compound	symmetry	system	functional	remark	result
Ba2Cu2TeSe2	P-1	-	hybrid DFT (HSE06)	doubtful: a reported test of magnetic order or of stability may not show what is said of it	computed energy band gap 1.30 eV
Ta3W5C3N5	Pm	neutral N vacancy (site 2 of 5), 32-atom cell, from the pure elements	hybrid DFT (HSE06)	doubtful: it includes the strain energy of another functional's geometry	ΔEf 1.13 eV